Calculated properties

PBEsol+DMFT gives tetragonal Ru2ZnO6 (P42/mnm, tetragonal) a calculated E_g of 0.00 eV.
SOGGA gives ScBiTe3 (R3m) an electron band mass of 0.95 m₀.